C₉H₁₀BF₄NO₂ (#2); r²SCAN+rVV10; calculated Eg: 2.95 eV
Ba2 O6 Pr1 Ru1 (#225); DFT (r2SCAN); absolute value of the nuclear quadrupole coupling constant of ruthenium: 0.320 MHz; Ru NQR frequency ν_NQR (highest line): 0.096 MHz; principal component of the electric field gradient at the oxygen site: 4.32 ×10²¹ V/m²; oxygen electric field gradient (EFG) asymmetry parameter: 0.04; absolute value of the nuclear quadrupole coupling constant of oxygen: 2.68 MHz; O NQR frequency ν_NQR (highest line): 0.803 MHz
Ag1 Ca1 Cl5 Co1 (#15); r²SCAN+U+rVV10; magnetization M: 0.00 μB per atom
Lu(IO3)F2 (C2); hybrid DFT (HSE06); calculated lowest direct bandgap: 5.42 eV; calculated band gap including spin-orbit coupling: 5.26 eV; calculated minimum vertical band gap in the presence of SOC: 5.33 eV
Al1 B2 Co5 Zn2 (#127); DFT (r2SCAN); N_3d(EF) of Co in states/(eV·Co atom): 0.59; N_3d(EF) of Zn in states/(eV·Zn atom): 0.015; N_3p(EF) of Al in states/(eV·Al atom): 0.17; N_2p(EF) of B in states/(eV·B atom): 0.14
C₈H₂₀N₁₀Ni (#14); r²SCAN+rVV10; per-atom electron population of the occupied Ni(3d) states: 8.5; mean energy of the filled nickel 3d states measured from the valence band edge: -1.34 eV; per-atom electron population of the occupied C(2p) states: 2.5; mean energy of the filled carbon 2p states measured from the valence band edge: -6.84 eV; per-atom electron population of the occupied N(2p) states: 3.8; mean energy of the filled nitrogen 2p states measured from the valence band edge: -5.50 eV
C16H16CuN2O5 (P-1); r²SCAN+rVV10; mean atomic volume: 9.3 A^3/atom
In1 K1 O6 Se2 (#62); DFT (r2SCAN); energy above hull (E_hull): 0.0 meV atom⁻¹; cohesive energy: 3.92 eV per atom; ρ: 4.36 g/cm3
YSc2S3 (Immm); DFT (r2SCAN); Sc–S nearest-neighbor distance: 2.62 angstrom; Y–S nearest-neighbor distance: 2.67 angstrom
Ba3 Nb2 O9 Sr1 (#164); DFT (r2SCAN); elastic stiffness constant C11: 204 GPa; elastic stiffness constant C12: 71.3 GPa; elastic stiffness constant C13: 66.1 GPa; elastic stiffness constant C33: 107 GPa; elastic stiffness constant C44: 60.6 GPa; elastic stiffness constant C14: -7.2 GPa
Ag1 Al12 Sc4 (#229); DFT (r2SCAN); Ag–Al nearest-neighbor distance: 2.52 angstrom; minimum Al–Al interatomic distance: 2.70 angstrom; Sc–Al nearest-neighbor distance: 2.98 angstrom
Br5 Cl2 Hg2 Rb3 (#139); r²SCAN+rVV10; energy above hull (E_hull): 55 meV atom⁻¹; cohesive energy: 2.50 eV per atom; ρ: 4.56 g/cm3; DFT+SOC formation energy: -1.332 eV per atom